Computed values

## rhombohedral Sb [R-3m], (0001) surface, 11.1 Å film
PBEsol+SOC results
remark: doubtful
electronic density of states near the Fermi level (within about 0.2 eV): 0.082 states/eV per atom

## La-Cu-Al compound LaCuAl₃, (100)-oriented film, around 8 Å in thickness
DFT (PBEsol) results
electronic density of states near the Fermi level (within about 0.2 eV): 0.631 states/eV per atom

## PtCdPb [F-43m], (110) surface, 9.2 Å film
DFT (PBEsol) results
electronic density of states near the Fermi level (within about 0.2 eV): 0.467 states/eV per atom

## sudburyite (PdSb) [#194], (10-10) surface plane, film 10.5 angstroms in thickness
DFT-LDA results
electronic density of states near the Fermi level (within about 0.2 eV): 0.621 states/eV per atom